Simulation summary

At the ωB97M-V//ωB97X-D3(BJ) level, gaseous Co(C4H6) (name: (butadiene)cobalt) (remark: not checked against measurements; a ground state's spin is unsure) shows an IE_ad of 6.12 eV. At the r²SCAN-D4//ωB97X-D3(BJ) level, gaseous V(NtBu)H3 (name: (tert-butylimido)trihydridovanadium) (remark: not checked against measurements; lacks the spin-orbit correction) shows a first adiabatic ionization energy (cation relaxes to a rearranged structure) of 6.77 eV. At the ωB97M-V//ωB97X-D3(BJ) level, gaseous GaMe2(hmds) (name: (bis(trimethylsilyl)amido)dimethylgallium) (remark: not checked against measurements) shows an IE_ad of 7.67 eV, an EA_ad of 0.14 eV and an E(neutral) − E(anion) at the anion's equilibrium geometry of 1.30 eV. At the ωB97M-V//ωB97X-D3(BJ) level, gaseous Ti(tBu)(OMe)2 (name: (tert-butyl)dimethoxotitanium) (remark: not checked against measurements) shows an IE_ad of 6.03 eV.